C14H22Cl4N4 (space group P-1)
functional: r²SCAN+rVV10
average net Bader charge per C atom: 0.23 e
average net Bader charge per H atom: 0.22 e
average net Bader charge per N atom: -1.25 e
average net Bader charge per Cl atom: -0.77 e

C14H12BrNO2 (space group Pc)
functional: HSE06
calculated bandgap energy: 2.89 eV

YCuIn (space group P-62m)
functional: r2SCAN
ε2^inter(3 eV): 14
ε2^inter(5 eV): 6.5

Y2Pt3AuGe4 (space group P-4m2)
functional: r2SCAN
elastic tensor component C11: 175 GPa
elastic tensor component C12: 105 GPa
elastic tensor component C13: 126 GPa
elastic tensor component C33: 175 GPa
elastic tensor component C44: 39.2 GPa
elastic tensor component C66: 21.6 GPa